Q: What does r2SCAN meta-GGA give for substitutional Te on the Sb site (site 3 of 3) in Ga3PSb2 (Pmm2) (sublattice concentration 1/8)?
A: The length of lattice vector a is 4.186 angstrom, the unit cell dimension b is 12.73 angstrom, the cell length c is 5.867 angstrom, the ⟨d⟩ from the doped site to its 4 NNs is 2.760 angstrom and the change in cell volume per atom is 1.373 %.

Q: What does DFT (PBEsol) give for substitutional Ag on the Co site in Co2HfSi2 (I4/mmm) (sublattice concentration 1/10)?
A: The near-Fermi-level density of states (DOS, window half-width ≈ 0.4 eV) is 0.587 states/eV per atom.

Q: What does r2SCAN meta-GGA give for a neutral Eu vacancy in EuZn (P4/mmm) (32-atom cell, Zn-rich)?
A: The formation energy is 1.69 eV.

Task: estimate the optB86b-vdW result for substitutional Br on the S site in vysotskite (PdS) (sublattice concentration 1/16).
Answer: computed E_LUMO − E_HOMO 0.000 eV

Q: What does WC give for V4Ni5 (I4/mmm)?
A: The near-Fermi-level density of states (DOS, window half-width ≈ 0.4 eV) is 1.189 states/eV per atom.

Task: estimate the HSE06 hybrid DFT result for a 2D sheet of LiH2N.
Answer: computed maximum gap around the Fermi energy 4.125 eV and computed E_LUMO − E_HOMO 4.125 eV

Task: estimate the DFT (PBEsol) result for Zr substituting for Ta (8-fold site) in TaMo (I4/mmm) (1 in 16).
Answer: near-Fermi-level density of states (DOS, window half-width ≈ 0.4 eV) 0.685 states/eV per atom

Q: What does DFT (PBEsol) give for Sc4Ge2O (I4/mmm)?
A: The heat of formation is -1.46 eV per atom.

Q: What does TM give for B2PSb(11-20) surface (R3m) (slab thickness = 3.5 Å)?
A: The ionization energy is 5.39 eV.

Task: estimate the r2SCAN meta-GGA result for a neutral Mg interstitial in ordered Mg0.25Zn0.75WO4 (P2) (24 atoms/cell).
Answer: net spin magnetization integrated over the cell 0.000 μB

Q: What does vdW-DF-cx+SOC give for substitutional Ca on the Mn site in MnSn2 (I4/mcm) (12.5% Ca doping)?
A: The near-Fermi-level density of states (DOS, window half-width ≈ 0.4 eV) is 0.632 states/eV per atom, the net spin magnetization integrated over the cell is 14.94 μB, the largest on-site spin moment is 2.931 μB and the highest atom-resolved orbital moment m_L in absolute value is 0.042 μB.

Q: What does MN15-L give for IrRh6Co7 (P3m1)?
A: The near-Fermi-level density of states (DOS, window half-width ≈ 0.4 eV) is 0.920 states/eV per atom, the near-E_F spin polarization is -30.68 % and the largest on-site spin moment is 2.303 μB.

Task: estimate the r2SCAN meta-GGA result for Pd6ZnSi (I4/mmm).
Answer: length of lattice vector a 4.069 angstrom, cell length c 13.77 angstrom, calculated density 10.67 g/cm³, average distance from each atom to its closest neighbor 2.597 angstrom and closest atom–atom distance 2.530 angstrom

Task: estimate the HSE06 hybrid DFT result for a (110) film of PdCu4Zn5 (about 8 Å thick, with Al for the outermost Zn).
Answer: computed energy gap 0.00 eV

Task: estimate the r2SCAN meta-GGA result for a film with its surfaces parallel to the (11-20) planes of KPtF6 (ca. 7 Å thick, outermost fluorine exchanged for hydrogen).
Answer: computed energy gap 0.00 eV

Q: What does DFT (PBEsol) give for CrHfCN (Cm)?
A: The largest on-site spin moment is 1.850 μB.

Q: What does r2SCAN meta-GGA give for HfAg3(100) surface (P4/nmm) (slab thickness = 8.0 Å)?
A: The electron work function is 3.68 eV.

Task: estimate the HSE06 hybrid DFT result for a neutral Ca-on-W antisite defect in Sr2CaWN4 (Pmn21) (32 atoms/cell).
Answer: average outward displacement of the defect's nearest neighbors 0.376 angstrom and maximum change in position of a host atom 0.506 angstrom

Q: What does vdW-DF3-opt2 give for CaMgAgGa (F-43m) (remark: doubtful: it includes the strain energy of another functional's geometry)?
A: The heat of formation is -0.33 eV per atom.

Q: What does r2SCAN meta-GGA give for substitutional C on the N site (site 2 of 2) in Ti4ZnN3 (P63/mmc) (5.56% C doping)?
A: The length of lattice vector a is 2.996 angstrom, the cell length c is 23.17 angstrom, the ⟨d⟩ from the doped site to its 6 NNs is 2.089 angstrom and the change in cell volume per atom is 0.387 %.

Q: What does DFT-LDA give for Ga2AlN2As (Imm2)?
A: The near-Fermi-level density of states (DOS, window half-width ≈ 0.2 eV) is 0.102 states/eV per atom.

Q: What does r2SCAN meta-GGA give for LiAlSi2O6(001) surface (C2/c) (slab thickness = 4.9 Å)?
A: The ionization energy is 6.52 eV.

Q: What does r2SCAN meta-GGA give for the neutral Sr vacancy in SrBiAsO5 (P-1) (32 atoms/cell)?
A: The net spin magnetization integrated over the cell is 0.000 μB and the largest on-site spin moment is 0.259 μB.

Task: estimate the PET-OMat-S (machine-learned potential) result for a neutral Te interstitial in Ba2ZrS2Te2 (I4/mmm) (35-atom cell, from the pure elements).
Answer: formation energy 1.34 eV